crystal & case & theory & remark & result \\
\hline
reaction of H₂O₂ with Si(OH)₃–OSiH₃ (model compound for SiO₂) in water that cleaves the Si–O linkage but not the reagent's O–O bond & explicit solvation by 3 further H2O, 1 mol dm⁻³ etchant, by an associative mechanism & LC-ωPBE-D3(BJ)/SMD//B3LYP-D4 & this method missed its lab check; the change with temperature is unreliable & log10 of the pseudo-first-order Eyring rate constant per bond in s⁻¹ at 80 °C and 1 mol/L etchant -3.1 \\
aqueous cleavage of the Si-O bond of Si(OH)2-O in the ring Si(OH)2O(SiH2O)4 (a cluster model of SiO2) by water (helped by H3PO4) & explicit solvation by 3 further H2O, 1 mol dm⁻³ etchant, by an associative mechanism & ωB97M-V/C-PCM//B3LYP-D4 & this method missed its lab check; the change with temperature is unreliable & log10 of the pseudo-first-order Eyring rate constant per bond in s⁻¹ at 80 °C and 1 mol/L etchant -3.7; log10 of the pseudo-first-order Eyring rate constant per bond in s⁻¹ at 160 °C and 1 mol/L etchant -2.8 \\
aqueous Ta-O scission with HCl as the etching species (TaO(OH)₂-OTaO(OH)₂ cluster for Ta₂O₅) & route starting with metal binding of the new group, in 1 M pre-associated etchant with 3 extra explicit solvent waters & r2SCAN-D4/SMD//B3LYP-D4 & this method missed its lab check; the change with temperature is unreliable; rough, as its top isn't a saddle; the metal has fewer neighbors than in many solids, so may react far more easily than its film; the metal may hold too few waters; ωB97M-V's barriers on metals are below measured ones; forms with a further bridge, which can be much lower, were left out & lg(k/s⁻¹) per bond from Eyring theory at 80 °C and c(preassociated etchant) = 1 mol/L 7.2 \\
the aqueous cleavage of the Ga-O bond of GaF2(H2O)-OGa(OH)2(H2O) (a cluster model of Ga2O3) by H3PO4 & 3 further explicit waters, etchant at 1 mol/L, a path on which the metal first binds the new group & PBE0-D3(BJ)/SMD//B3LYP-D4 & this method missed its lab check; the change with temperature is unreliable; the metal has fewer neighbors than in many solids, so may react far more easily than its film; the metal may hold too few waters; ωB97M-V's barriers on metals are below measured ones; forms with a further bridge, which can be much lower, were left out & log10 of the pseudo-first-order Eyring rate constant per bond in s⁻¹ at 80 °C and 1 mol/L etchant 7.3; log10 of the pseudo-first-order Eyring rate constant per bond in s⁻¹ at 160 °C and 1 mol/L etchant 8.2 \\
aqueous oxidation of the Si-Si bond of Si(SiH3)(CH3)(OH)-SiH3 (a cluster model of silicon with carbon) by peracetic acid & multistep oxidation in 1 M etchant with 3 extra explicit solvent waters & LC-ωPBE-D3(BJ)/SMD//B3LYP-D4 & this method missed its lab check; the change with temperature is unreliable & log10 of the pseudo-first-order Eyring rate constant per bond in s⁻¹ at 80 °C and 1 mol/L etchant -4.4 \\
aqueous cleavage of the B-O bond of B(OH)2-OSi(OH)3 (a cluster model of borosilicate glass) by water (helped by F⁻) & explicit solvation by 3 further H2O, 1 mol dm⁻³ etchant, by an associative mechanism & LC-ωPBE-D3(BJ)/SMD//B3LYP-D4 & this method missed its lab check; the change with temperature is unreliable & log10 of the pseudo-first-order Eyring rate constant per bond in s⁻¹ at 80 °C and 1 mol/L etchant 4.2 \\
the aqueous cleavage of the Si-N bond of Si(NH2)3-N(SiH3)2 (a cluster model of silicon nitride) by H2PO4⁻ & 3 further explicit waters, etchant at 1 mol/L, associative path & PBE0-D3(BJ)/SMD//B3LYP-D4 & this method missed its lab check; the change with temperature is unreliable; probably overstates the barrier, as another protonated group would leave first; ωB97M-V's Si-N barriers are far below those from measured etch rates & log10 of the pseudo-first-order Eyring rate constant per bond in s⁻¹ at 80 °C and 1 mol/L etchant 4.8; log10 of the pseudo-first-order Eyring rate constant per bond in s⁻¹ at 160 °C and 1 mol/L etchant 4.8 \\
the aqueous cleavage of the Ga-O bond of [Ga(OH)3-OSi(OH)3]⁻ (a cluster model of a silicate of Ga) by H2O2 (keeping its O-O bond) & 3 further explicit waters, etchant at 1 mol/L, a path on which the metal first binds the new group & r2SCAN-D4/SMD//B3LYP-D4 & this method missed its lab check; the change with temperature is unreliable; the metal has fewer neighbors than in many solids, so may react far more easily than its film; the metal may hold too few waters; ωB97M-V's barriers on metals are below measured ones; forms with a further bridge, which can be much lower, were left out & log10 of the pseudo-first-order Eyring rate constant per bond in s⁻¹ at 80 °C and 1 mol/L etchant 5.0 \\
Si-Si cleavage reaction between F⁻(aq) and the Si(OH)₃-SiH₂OH cluster model of silicon & explicit solvation by 3 further H2O, 1 mol dm⁻³ etchant, by an associative mechanism & ωB97M-V/C-PCM//B3LYP-D4 & this method missed its lab check; the change with temperature is unreliable; a lower path may exist & log10 of the pseudo-first-order Eyring rate constant per bond in s⁻¹ at 80 °C and 1 mol/L etchant 4.4 \\
aqueous cleavage of the Si-N bond of Si(OH)3-NHSiH3 (a cluster model of silicon nitride) by HO2⁻ (keeping its O-O bond) & explicit solvation by 3 further H2O, 1 mol dm⁻³ etchant, by an associative mechanism & DLPNO-CCSD(T)/CBS//B3LYP-D4 plus ωB97M-V/SMD solvation & this method missed its lab check; the change with temperature is unreliable; ωB97M-V's Si-N barriers are far below those from measured etch rates & log10 of the pseudo-first-order Eyring rate constant per bond in s⁻¹ at 80 °C and 1 mol/L etchant 4.8 \\
aqueous oxidation of the Si-H bond of Si(BH3⁻)(SiH3)(OH)-H (a cluster model of silicon with boron) by H2O2 & 3 additional explicit water molecules, 1 M etchant, single-step oxidation & LC-ωPBE-D3(BJ)/SMD//B3LYP-D4 & this method missed its lab check; the change with temperature is unreliable; B3LYP-D4 and ωB97M-V disagree, so the saddle may be misplaced & log10 of the pseudo-first-order Eyring rate constant per bond in s⁻¹ at 80 °C and 1 mol/L etchant -13.1 \\
H₃PO₄-aided aqueous reaction of water with the SiCN model cluster Si(OH)₃-NHCH₃ that breaks the Si–N bond & explicit solvation by 3 further H2O, 1 mol dm⁻³ etchant, by an associative mechanism & LC-ωPBE-D3(BJ)/SMD//B3LYP-D4 & this method missed its lab check; the change with temperature is unreliable; ωB97M-V's Si-N barriers are far below those from measured etch rates & log10 of the pseudo-first-order Eyring rate constant per bond in s⁻¹ at 80 °C and 1 mol/L etchant 6.2; log10 of the pseudo-first-order Eyring rate constant per bond in s⁻¹ at 160 °C and 1 mol/L etchant 7.6 \\
aqueous cleavage of the Si-H bond of Si-H on the dimer of a nine-atom cage cut from Si(100) and capped with H (a cluster model of silicon) by HF2⁻ & explicit solvation by 3 further H2O, 1 mol dm⁻³ etchant, by an associative mechanism & LC-ωPBE-D3(BJ)/SMD//B3LYP-D4 & this method missed its lab check; the change with temperature is unreliable & log10 of the pseudo-first-order Eyring rate constant per bond in s⁻¹ at 80 °C and 1 mol/L etchant -6.6 \\
aqueous cleavage of the Si-O bond of Si(OH)2-O in the ring Si(OH)2O(Si(OH)2O)3 (a cluster model of SiO2) by acid hydrolysis with H3O⁺ & explicit solvation by 3 further H2O, 1 mol dm⁻³ etchant, by an associative mechanism & r2SCAN-D4/SMD//B3LYP-D4 & this method missed its lab check; the change with temperature is unreliable; probably too high, as the hydronium must stay beside the bond & log10 of the pseudo-first-order Eyring rate constant per bond in s⁻¹ at 80 °C and 1 mol/L etchant -0.9; log10 of the pseudo-first-order Eyring rate constant per bond in s⁻¹ at 160 °C and 1 mol/L etchant -0.4 \\
Si–Si bond cleavage by water in the Si cluster model Si(SiH₃)₂(OH)-SiH₃ in the aqueous phase & associative pathway in pure water, 4 extra explicit H2O & PBE0-D3(BJ)/SMD//B3LYP-D4 & this method missed its lab check; the change with temperature is unreliable & log10 k (Eyring, per bond, k in s⁻¹, 80 °C, pure water) -3.7; log10 k (Eyring, per bond, k in s⁻¹, 160 °C, pure water) -2.3 \\
the aqueous cleavage of the Si-N bond of SiH-NH at a corner of the cage Si4(NH)6, whose other corners bear H (a cluster model of silicon nitride) by OH⁻ & 3 further explicit waters, etchant at 1 mol/L, associative path & ωB97M-V/C-PCM//B3LYP-D4 & this method missed its lab check; the change with temperature is unreliable; ωB97M-V's Si-N barriers are far below those from measured etch rates & log10 of the pseudo-first-order Eyring rate constant per bond in s⁻¹ at 80 °C and 1 mol/L etchant 4.5 \\
aqueous PO(OH)₂-OPO(OH)₂ + HF reaction (P–O cleavage, cluster model of phosphosilicate glass) & explicit solvation by 3 further H2O, 1 mol dm⁻³ etchant, by an associative mechanism & r2SCAN-D4/SMD//B3LYP-D4 & this method missed its lab check; the change with temperature is unreliable & log10 of the pseudo-first-order Eyring rate constant per bond in s⁻¹ at 80 °C and 1 mol/L etchant 0.3 \\
Si–F bond scission via acid hydrolysis with H₃O⁺(aq) in the post-halogen-etch silicon model cluster Si(SiH₃)₃–F & no further explicit waters, etchant at 1 mol/L, direct path with no adduct & r2SCAN-D4/SMD//B3LYP-D4 & this method missed its lab check; the change with temperature is unreliable; with so few waters the separated reactants lie too high, so the etchant seems too reactive & log10 of the pseudo-first-order Eyring rate constant per bond in s⁻¹ at 80 °C and 1 mol/L etchant -15.6; log10 of the pseudo-first-order Eyring rate constant per bond in s⁻¹ at 160 °C and 1 mol/L etchant -11.3 \\
the aqueous cleavage of the Si-Si bond of Si(OH)F-Si on an edge of a ten-atom cage cut from silicon and capped with H, as on a (100) face (a cluster model of silicon) by OH⁻ & 3 further explicit waters, etchant at 1 mol/L, associative path & PBE0-D3(BJ)/SMD//B3LYP-D4 & this method missed its lab check; the change with temperature is unreliable & log10 of the pseudo-first-order Eyring rate constant per bond in s⁻¹ at 80 °C and 1 mol/L etchant 2.7 \\
the aqueous cleavage of the B-O bond of B(OH)2-OB(OH)2 (a cluster model of B2O3) by OH⁻ & 3 further explicit waters, etchant at 1 mol/L, associative path & DLPNO-CCSD(T)/CBS//B3LYP-D4 plus ωB97M-V/SMD solvation & this method missed its lab check; the change with temperature is unreliable & log10 of the pseudo-first-order Eyring rate constant per bond in s⁻¹ at 80 °C and 1 mol/L etchant 6.0 \\
breaking of the silicon-silicon bond in SiH₂(OH)-SiH₂OH (a molecular model of silicon) by the HF₂⁻ ion in water & explicit solvation by 3 further H2O, 1 mol dm⁻³ etchant, by an associative mechanism & PBE0-D3(BJ)/SMD//B3LYP-D4 & this method missed its lab check; the change with temperature is unreliable & log10 of the pseudo-first-order Eyring rate constant per bond in s⁻¹ at 80 °C and 1 mol/L etchant 1.1 \\
aqueous In-P scission with HBr as the etching species (InCl₂(H₂O)-PH₂ cluster for InP) & route starting with metal binding of the new group, in 1 M pre-associated etchant with 3 extra explicit solvent waters & PBE0-D3(BJ)/SMD//B3LYP-D4 & this method missed its lab check; the change with temperature is unreliable; the metal has fewer neighbors than in many solids, so may react far more easily than its film; the metal may hold too few waters; ωB97M-V's barriers on metals are below measured ones & lg(k/s⁻¹) per bond from Eyring theory at 80 °C and c(preassociated etchant) = 1 mol/L 6.7 \\
the aqueous cleavage of the Si-N bond of Si(CH3)3-NHSiH3 (a cluster model of SiCN) by H3PO4 & 3 further explicit waters, etchant at 1 mol/L, direct path with no adduct & PBE0-D3(BJ)/SMD//B3LYP-D4 & this method missed its lab check; the change with temperature is unreliable; ωB97M-V's Si-N barriers are far below those from measured etch rates & log10 of the pseudo-first-order Eyring rate constant per bond in s⁻¹ at 80 °C and 1 mol/L etchant 3.8; log10 of the pseudo-first-order Eyring rate constant per bond in s⁻¹ at 160 °C and 1 mol/L etchant 3.6 \\
aqueous cleavage of the Si-O bond of SiF3-OGe(OH)3 (a cluster model of SiGe's oxide) by water (helped by H3PO4) & explicit solvation by 3 further H2O, 1 mol dm⁻³ etchant, by an associative mechanism & r2SCAN-D4/SMD//B3LYP-D4 & this method missed its lab check; the change with temperature is unreliable & log10 of the pseudo-first-order Eyring rate constant per bond in s⁻¹ at 80 °C and 1 mol/L etchant 5.7; log10 of the pseudo-first-order Eyring rate constant per bond in s⁻¹ at 160 °C and 1 mol/L etchant 4.8 \\